At the ωB97X-D3(BJ) level, gaseous Mg(EtCp)(OH)⁺ (doublet, cation of: (ethylcyclopentadienyl)(hydroxo)magnesium) shows a minimum center–ligand bond length r(Mg–C) of 2.393 angstrom, a maximum centre-to-ligand Mg–C distance of 2.475 angstrom, a Mg–O separation of 1.731 angstrom and a EtCp-Mg-O angle of 170 degrees.